Simulation summary

- Si vacancy near the interface of SiO2 on Si(001) under 1.5% biaxial tension, 7.6 Å on the Si side of interface 1, site bonded to 4 Si atoms: r²SCAN (remark: one site in one model; one charge is only metastable; the same calculation in HSE06 missed its lab check) Fermi energy relative to the Si VBM at which charge states +2 and +1 are equally stable -0.49 eV, Fermi energy relative to the Si VBM at which charge states +1 and 0 are equally stable -0.02 eV
- an interstitial O2 molecule in amorphous In-Ga-Zn oxide (In:Ga:Zn = 10:1:1), at a site beside a void where it rests at charge 0 as a triplet O2 molecule, with O bonded to no metal, and O bonded to no metal, Fermi level at the conduction band minimum, against O2 gas: DD-PBE0 (remark: a learned potential made the glass; not checked against measurements, and a related check on crystals missed; without dispersion; one site in one model; includes a lasting rearrangement of the glass) defect formation energy E^f[X^q] for q = -2 0.10 eV